Simulation summary

| Crystal | Case | Method | Result |
|---|---|---|---|
| first intermediate in the aqueous cleavage of the Si-H bond of Si-H at a corner of a ten-atom cage cut from silicon and capped with H, as on a (111) face (a cluster model of silicon) by OH⁻ with N(CH3)4⁺ | 3 further explicit waters, etchant at 1 mol/L, its parts already together, associative path; at this point: adduct | ωB97M-V/SMD//B3LYP-D4 | Si–H(leaving group) Wiberg bond index 0.89; q_IAO(central Si) 0.51 e; IAO charge q(H) of the leaving atom -0.15 e; Wiberg bond order (WBO) of the new silicon–oxygen bond 0.50 |
| second transition state in the aqueous cleavage of the Si-H bond of SiH2(OH)-H by HF2⁻ | 3 further explicit waters, etchant at 1 mol/L, associative path; at this point: Si-H breaks and H transfer | ωB97M-V/SMD//B3LYP-D4 | Si–H(leaving group) Wiberg bond index 0.38; q_IAO(central Si) 1.28 e; IAO charge q(H) of the leaving atom -0.30 e |
| intermediate in the aqueous cleavage of the Si-H bond of SiH2(GeH3)-H (a cluster model of SiGe) by water (helped by NH3) | 3 further explicit waters, etchant at 1 mol/L, associative path; at this point: adduct | ωB97M-V/SMD//B3LYP-D4 | Si–H(leaving group) Wiberg bond index 0.89; q_IAO(central Si) 0.73 e; IAO charge q(H) of the leaving atom -0.19 e; Wiberg bond order (WBO) of the new silicon–oxygen bond 0.43 |
| first transition state in the aqueous oxidation of the Si-H bond of SiH3-H by H2O2 with F⁻ | 3 further explicit waters, etchant at 1 mol/L, its parts already together, multistep oxidation; at this point: Si-O forms and 2 H transfers | ωB97M-V/SMD//B3LYP-D4 | Si–H(leaving group) Wiberg bond index 0.93; q_IAO(central Si) 0.62 e; IAO charge q(H) of the leaving atom -0.18 e; Wiberg index of the developing Si···O bond 0.19 |
| second transition state in the aqueous oxidation of the Si-H bond of SiH2(GeH3)-H (a cluster model of SiGe) by ClO⁻ | 3 further explicit waters, etchant at 1 mol/L, multistep oxidation; at this point: H-O forms, Si-H breaks and O-Cl breaks | ωB97M-V/SMD//B3LYP-D4 | Si–H(leaving group) Wiberg bond index 0.62; q_IAO(central Si) 0.71 e; IAO charge q(H) of the leaving atom -0.11 e |
| first transition state in the aqueous oxidation of the Si-H bond of SiH-H on an edge of a ten-atom cage cut from silicon and capped with H, as on a (100) face (a cluster model of silicon) by H2O2 with F⁻ | 3 further explicit waters, etchant at 1 mol/L, its parts already together, multistep oxidation; at this point: Si-O forms and 2 H transfers | ωB97M-V/SMD//B3LYP-D4 | Si–H(leaving group) Wiberg bond index 0.93; q_IAO(central Si) 0.40 e; IAO charge q(H) of the leaving atom -0.14 e; Wiberg index of the developing Si···O bond 0.20 |
| the first transition state in the aqueous oxidation of the Si-H bond of Si(GeH3)3-H (a cluster model of SiGe) by ClO⁻ | 3 further explicit waters, etchant at 1 mol/L, multistep oxidation; at this point: Si-O forms | ωB97M-V/SMD//B3LYP-D4 | Si–H(leaving group) Wiberg bond index 0.93; q_IAO(central Si) 0.31 e; IAO charge q(H) of the leaving atom -0.12 e; Wiberg index of the developing Si···O bond 0.19 |
| second transition state in the aqueous oxidation of the Si-H bond of Si(OH)3-H by H2O2 with HCl | 3 further explicit waters, etchant at 1 mol/L, its parts already together, multistep oxidation; at this point: H-O forms, Si-H breaks, O-O breaks and 2 H transfers | ωB97M-V/SMD//B3LYP-D4 | Si–H(leaving group) Wiberg bond index 0.60; q_IAO(central Si) 1.70 e; IAO charge q(H) of the leaving atom -0.19 e |
| first transition state in the aqueous cleavage of the Si-H bond of SiH2(OH)-H by OH⁻ | 3 further explicit waters, etchant at 1 mol/L, associative path; at this point: Si-O forms and H transfer | ωB97M-V/SMD//B3LYP-D4 | Si–H(leaving group) Wiberg bond index 0.89; q_IAO(central Si) 1.03 e; IAO charge q(H) of the leaving atom -0.21 e; Wiberg index of the developing Si···O bond 0.15 |